Calculated properties

* the reaction Ta(NH)F5* → TaF5* + NH* on N-terminated ε-TaN(10-11): r2SCAN+rVV10//rev-vdW-DF2 (remark: the same calculation in rev-vdW-DF2 missed its lab check; the barrier may be far too high, as the path may not begin at the reactant's lowest pose) activation barrier from the adsorbed reactant 0.73 eV
* the reaction Ni(CH3N(CH3)CH2C(CH3)O)(dmap)* → Ni(dmap)* + CH3N(CH3)CH2C(CH3)O* on Ni/Si-terminated NiSi(111), dmap: 1-dimethylamino-2-propoxide: RPBE//rev-vdW-DF2 (remark: the saddle has no imaginary mode on a rigid slab; the surface itself rearranges; further bonds break past the saddle) activation barrier from the adsorbed reactant 0.12 eV
* C6* (chain) → 2 CCC* on Si-terminated TaSi2(10-12), chain-C6: a chain of bare carbon atoms: optB88-vdW//rev-vdW-DF2 (remark: the same calculation in rev-vdW-DF2 missed its lab check; the surface itself rearranges; a much lower path may exist) activation barrier from the adsorbed reactant 1.61 eV
* surface reaction CH3O* → CH3* + O* on the Si-terminated PtSi(011) surface (axes b < a < c): RPBE//rev-vdW-DF2 activation barrier from the adsorbed reactant 2.18 eV
* reaction Mo((CH3)3CN)2(N(CH3)2)2* → Mo((CH3)3CN)(N(CH3)2)2* + (CH3)3CN* on Mo(110) precovered with 9.1 H per nm², 1.75 nm² surface supercell: optB88-vdW//rev-vdW-DF2 (remark: the same calculation in rev-vdW-DF2 missed its lab check on clean surfaces' barriers) activation barrier from the adsorbed reactant 0.58 eV, energy of the transition state relative to the gas-phase reactant -3.63 eV, energy of the transition state less that on the clean surface, both relative to the gas 0.61 eV
* bond scission of adsorbed RuOF3 that gives RuF3* and O* on ruthenium (0001): RPBE//rev-vdW-DF2 activation barrier from the adsorbed reactant 0.46 eV
* scission of chemisorbed Ni(CH2CHCH2) into adsorbed Ni and adsorbed CH2CHCH2 on Al/Ni-terminated NiAl(110): r2SCAN+rVV10//rev-vdW-DF2 (remark: the same calculation in rev-vdW-DF2 missed its lab check) activation barrier from the adsorbed reactant 1.35 eV
* bond scission of adsorbed CH3C(C)NH2 that gives CH3C(C)NH* and H* on rhodium (111): r2SCAN+rVV10//rev-vdW-DF2 (remark: the same calculation in rev-vdW-DF2 missed its lab check; the slab's lower magnetic state isn't used) activation barrier from the adsorbed reactant 1.11 eV